Calculations on a two-dimensional crystal of SnPb3S2Se2 with DFT-LDA (remark: doubtful) yield an E_mix (reference: Sn2SSe and Pb2SSe sheets of the same type) of 6.126 meV/atom.